Task: estimate the r²SCAN result for Zn_Al at the (110) APB in AlAs (space group F$\bar{4}$3m, #216) (after sliding sideways from the ideal structure, charge -1).
Answer: nearest-neighbour distance of Zn at the site closest to the fault plane 2.405 angstrom and d$_{NN}$(Zn) far from the fault 2.45 angstrom

Q: What does RPBE give for zinc on the cobalt site at the prism-plane a-type edge dislocation in Co (space group P6$_3$/mmc, #194) (Burgers vector 1/3⟨11-20⟩, line along [0001], glide plane (1-100), one defect per 8.2 Å of line)?
A: The d$_{NN}$(Zn) at the dislocation core is 2.49 angstrom, the Löwdin charge on Zn at the dislocation core is 0.85 e, the m$_{Hirshfeld}$(Zn) at the dislocation core is 0.08 Bohr magnetons, the distance of the lowest-energy site from the dislocation core centre is 1.4 angstrom and the excess Voronoi volume of the lowest-energy site, evaluated in the undecorated dislocation core is 18.3 %.

Q: What does r²SCAN give for an extra Zn atom in amorphous phosphosilicate with eight Si per P (charge 0, mean over cells' lowest sites) (remark: this method missed its lab check; the glass is a bond-switching model)?
A: The shortest Zn–X distance (X = any atom) is 2.31 angstrom.

Task: estimate the r²SCAN result for one excess Zn atom in hydrogenated a-SiCN at 39 at.% H (charge +1, mean over cells' lowest sites) (remark: this method missed its lab check; the glass is a bond-switching model).
Answer: shortest Zn–X distance (X = any atom) 2.10 angstrom

Q: What does r²SCAN give for an interstitial Zn atom in low-density a-SiO$_2$ (charge 0, mean over cells' lowest sites) (remark: this method missed its lab check; the glass is a bond-switching model)?
A: The shortest Zn–X distance (X = any atom) is 3.62 angstrom.

Task: estimate the r²SCAN result for Ga-site Zn in the core of the 90° Ga-core Shockley partial in GaAs (space group F$\bar{4}$3m, #216) (Burgers vector 1/6⟨112⟩, line along ⟨110⟩, glide plane (111), core structure: glide set, with the double-period reconstruction, one defect per 16.0 Å of line).
Answer: nearest-neighbor distance of Zn in bulk, q = -1 2.43 angstrom and Lowdin charge of Zn, bulk defect in charge state -1 1.26 e

Q: What does PBEsol give for Zn solute substituting for Al at the edge dislocation with Burgers vector 1/2⟨110⟩ in Al (space group Fm$\bar{3}$m, #225) (Burgers vector 1/2⟨110⟩, line along ⟨112⟩, glide plane (111), one defect per 9.8 Å of line)?
A: The d$_{NN}$(Zn) at the dislocation core is 2.64 angstrom, the Löwdin charge on Zn at the dislocation core is 1.24 e, the distance of the lowest-energy site from the dislocation core centre is 3.4 angstrom and the excess Voronoi volume of the lowest-energy site, evaluated in the undecorated dislocation core is -2.0 %.

Q: What does r²SCAN give for interstitially incorporated Zn in amorphous Al$_2$O$_3$ (charge +2, mean over cells' lowest sites) (remark: this method missed its lab check; a learned potential made the glass)?
A: The shortest Zn–X distance (X = any atom) is 1.91 angstrom.

Q: What does r²SCAN give for zinc interstitial at the 30° Shockley partial in Si (space group Fd$\bar{3}$m, #227) (Burgers vector 1/6⟨112⟩, line along ⟨110⟩, glide plane (111), core structure: glide set, with its core atoms paired along the line, one defect per 15.4 Å of line)?
A: The nearest-neighbor distance of Zn in bulk, q = +1 is 2.46 angstrom, the Lowdin charge of Zn, bulk defect in charge state +1 is 1.24 e and the Hirshfeld-projected atomic moment of zinc in the bulk for defect charge +1 is 0.15 Bohr magnetons.

Q: What does PBEsol give for Zn on Cu's site at the 1/2⟨110⟩ edge dislocation in Cu (space group Fm-3m) (Burgers vector 1/2⟨110⟩, line along ⟨112⟩, glide plane (111), one defect per 8.7 Å of line)?
A: The d$_{NN}$(Zn) at the dislocation core is 2.46 angstrom, the Löwdin charge on Zn at the dislocation core is 0.78 e, the distance of the lowest-energy site from the dislocation core centre is 3.0 angstrom and the excess Voronoi volume of the lowest-energy site, evaluated in the undecorated dislocation core is 5.2 %.

Task: estimate the r²SCAN result for Zn_i in a-C:H with 36 at.% H (charge 0, mean over cells' lowest sites) (remark: this method missed its lab check; the glass is a bond-switching model).
Answer: shortest Zn–X distance (X = any atom) 1.52 angstrom

Task: estimate the PBEsol result for zinc on the ruthenium site at the prism-plane a-type edge dislocation in Ru (space group P6$_3$/mmc, #194) (Burgers vector 1/3⟨11-20⟩, line along [0001], glide plane (1-100), one defect per 8.5 Å of line).
Answer: d$_{NN}$(Zn) at the dislocation core 2.61 angstrom, Löwdin charge on Zn at the dislocation core 0.97 e, distance of the lowest-energy site from the dislocation core centre 1.6 angstrom and excess Voronoi volume of the lowest-energy site, evaluated in the undecorated dislocation core 21.2 %